First-principles data

Calculations on Cd1 Mo1 O6 Te1 (P$\bar{4}$2$_1$m, no. 113) with PBE+D3 (remark: D3 may have made this false) yield a unit-cell parameter a of 5.298 Å and a c lattice constant of 9.084 Å. Experimentally, Cd1 Mo1 O6 Te1 (P-421m) has a = 5.284 Å (tetragonal).